First-principles data

At the r2SCAN level, the vacancy–H complex (V$_{\mathrm{Zn}}$–H$_{\mathrm{i}}$) in ZnSe (charge -1) (remark: such values missed their lab check, which had only other elements) shows an initial-state chemical shift of the selenium 3d binding energy for one atom 2.1 Å from the centre of the defect, referenced to the perfect lattice of 0.44 eV, an initial-state Se 3d core-level shift (CLS) in binding energy vs. pristine bulk, mean over 3 atoms 2.5 Å from the defect centre of -1.01 eV, an initial-state Zn 2p core-level shift (CLS) in binding energy vs. pristine bulk, mean over 3 atoms 3.6 Å from the defect centre of -0.11 eV, an initial-state Zn 2p core-level shift (CLS) in binding energy vs. pristine bulk, mean over 5 atoms 4.0 Å from the defect centre of -0.48 eV and an initial-state Zn 2p core-level shift (CLS) in binding energy vs. pristine bulk, mean over 3 atoms 4.4 Å from the defect centre of -0.52 eV.